Computed values

PET-OMat-S (machine-learned potential) predicts that Pb6Se3TeS2 (P2) has a formation enthalpy of -0.52 eV per atom.

DFT (PBEsol) predicts that Hf2ZrSiO8 (I-4m2) has a formation enthalpy of -3.27 eV per atom.

optB88-vdW predicts that ScGaSb2 (R-3m) has a formation enthalpy of -0.32 eV per atom.

r2SCAN+rVV10 gives TaPt2S6 (C2/m) (remark: doubtful: it includes the strain energy of another functional's geometry) a formation enthalpy of -0.68 eV per atom.

SevenNet-0 (machine-learned potential) predicts that KScCuO3 (Imm2) has a formation enthalpy of -1.79 eV per atom.

DFT (PBE) gives In2CO (P4/mmm) a formation enthalpy of 0.04 eV per atom.

DFT (LDA) predicts that GaAlN2 (P4/mmm) (remark: doubtful: it includes the strain energy of another functional's geometry) has a formation enthalpy of -0.96 eV per atom.

MACE-MPA-0 (machine-learned potential) gives Ca4SbB3O10 (Cm) a formation enthalpy of -2.80 eV per atom.